{"compound": "LaCrC", "space_group": "P4/nmm", "method": "r²SCAN+rVV10", "absolute value of the nuclear quadrupole coupling constant of chromium [MHz]": 6.94, "highest nuclear quadrupole resonance frequency of chromium [MHz]": 3.47, "principal component of the electric field gradient at the carbon site [×10²¹ V/m²]": 0.21, "ηQ(C)": 0.00}
{"compound": "Ce₂VZnAs₂O₂", "space_group": "P4̄m2", "method": "r²SCAN", "absolute value of the nuclear quadrupole coupling constant of zinc [MHz]": 7.48, "highest nuclear quadrupole resonance frequency of zinc [MHz]": 2.24, "principal component of the electric field gradient at the arsenic site [×10²¹ V/m²]": -8.16, "ηQ(As)": 0.94, "absolute value of the nuclear quadrupole coupling constant of arsenic [MHz]": 61.4, "highest nuclear quadrupole resonance frequency of arsenic [MHz]": 34.9}